First-principles data

Ta₂TiC₂ (C2/c), (110) facet, t_film = 8.8 Å
functional: HSE06
remark: doubtful: it includes the strain energy of another functional's geometry
surface energy per unit area: 3.57 J/m2

AgBa₅ (P4/mmm), (110) facet, t_film = 5.9 Å
functional: PET-MAD-S 1.6 (machine-learned potential)
surface energy per unit area: 0.31 J/m2

Co₂RhMo (P3m1), (112̄0) facet, t_film = 6.6 Å
functional: SevenNet-l3i5 (machine-learned potential)
surface energy per unit area: 2.19 J/m2

GaAuMg₂Sr (I4mm), (100) facet, t_film = 8.9 Å
functional: LDA
remark: doubtful: it includes the strain energy of another functional's geometry
surface energy per unit area: 0.91 J/m2

TiZrO₄ (P4̄2₁m), (100) facet, t_film = 7.1 Å
functional: LDA
remark: doubtful: it includes the strain energy of another functional's geometry
surface energy per unit area: 1.28 J/m2

CoNi2Zn (P4/mmm), (110) surface, 5.3 Å film
functional: r2SCAN
surface energy per unit area: 2.07 J/m2

Co2PtNi2 (R-3m), (10-11) surface, 4.4 Å film
functional: r2SCAN+rVV10
remark: doubtful: it includes the strain energy of another functional's geometry
surface energy per unit area: 2.50 J/m2

CoZr₂Ge (P2₁/m), (001) facet, t_film = 13.7 Å
functional: HSE06
remark: doubtful: it includes the strain energy of another functional's geometry
surface energy per unit area: 1.72 J/m2